## Ag2ZnIn2S5(010) (space group Cm, #8), 4.0 Å slab
DFT-PBEsol results
ionization energy: 5.52 eV

## Au8In (space group C2/m, #12), neutral H interstitial (H_i), 27-atom host supercell
hybrid DFT (HSE06) results
density of states within about 0.4 eV of the Fermi energy: 0.228 states/eV per atom

## K2TlInO4 (space group P2/m, #10), neutral O vacancy (V_O) (next to 2 In and 1 Tl), 32-atom host supercell
r2SCAN+D3(BJ)-ATM results
calculated largest energy gap near the Fermi level: 1.566 eV
calculated highest occupied to lowest unoccupied eigenvalue gap: 1.566 eV

## Sc4InAlN6 (space group P3m1, #156), C-on-N substitution (C_N) (site 1 of 6), on 1 of 24 sublattice sites
DFT (r2SCAN) results
unit cell dimension a: 3.164 Å
lattice constant c: 15.40 Å
mean dopant–neighbour distance over the 6 closest atoms: 2.264 Å
atomic volume change ΔΩ/Ω0: 0.515 %

## Y2CuAs2, (11-20)-oriented slab, approximately 8 Å thick, indexed in the ordered unit cell, with Au on the outermost Cu sites
DFT-PBEsol results
E_vac − EF: 4.06 eV

## lithium niobate-type ZnGeO3, Co-on-Zn substitution (Co_Zn), on 1 of 8 sublattice sites
hybrid DFT (HSE06) results
calculated largest energy gap near the Fermi level: 2.814 eV
calculated highest occupied to lowest unoccupied eigenvalue gap: 2.814 eV
net μ_spin per cell: 3 Bohr magnetons
maximum spin magnetic moment on a single atom: 2.652 Bohr magnetons

## BaZn2SiGeO7 (space group P21/m)
DFT (r2SCAN) results
remark: doubtful
reciprocal of the direction-averaged inverse hole effective mass: 2.941 m_0

## Gd7RuI12 (space group R-3), La substituting for Gd (6-fold site), 1 in 14
DFT (r2SCAN) results
calculated largest energy gap near the Fermi level: 0.270 eV
calculated highest occupied to lowest unoccupied eigenvalue gap: 0.137 eV

## Li9NS3 (space group Pm-3m, #221), neutral Li vacancy (V_Li) (8-fold site), 52-atom simulation cell, with respect to the elemental phases
DFT (r2SCAN) results
defect formation energy: 1.96 eV

## VMnIr2 (space group P4/mmm), Ni substituting for Ir, 1 in 16
MACE-MPA-0 (machine-learned potential) results
ΔE_sub: 0.54 eV

## La2Pt3Al4Sn (space group P-4m2, #115), Pb-on-Sn substitution (Pb_Sn), on 1 of 4 sublattice sites
HSEsol results
density of states within about 0.4 eV of the Fermi energy: 0.478 states/eV per atom

## Li3TaO4 (space group P2/c), N substituting for O (5-fold site), 1 in 16
OFR2 results
calculated highest occupied to lowest unoccupied eigenvalue gap: 0.531 eV